{"compound": "zinc-blende GaAs", "space_group": "F-43m", "system": "Ga on As's site next to O on As's site, charge 0, spin 1/2, about C1 symmetry", "method": "hybrid DFT (HSE06)", "total spin population on the As atoms [electrons]": 0.36, "total spin population on the Ga atoms [electrons]": 0.64, "total spin population on the O atoms [electrons]": 0.00}